{"compound": "tetragonal Au₃Ba₂GeZn₄", "space_group": "P4̄m2", "system": "silver replacing gold (Ag_Au) (5-fold site), 16.7% Ag", "method": "HSEsol", "density of states within about 0.4 eV of the Fermi energy [states/eV per atom]": 0.372}
{"compound": "tetragonal IrSi₃Th", "space_group": "I4mm", "method": "HSE12", "density of states within about 0.4 eV of the Fermi energy [states/eV per atom]": 0.271}